Calculated properties

| compound | symmetry | method | volumetric mass density [g/cc] | mean nearest-neighbour (NN) spacing [Å] | lattice parameter a [Å] | cell parameter along the c axis [Å] | average K-site bond length (13 nearest neighbors) [Å] | experiment |
|---|---|---|---|---|---|---|---|---|
| KMnAs | P4/nmm | PBEsol | 4.011 | 2.758 | 4.176 | 8.022 | 3.554 | a = 4.391, c = 7.791 Å (neutron powder diffraction) |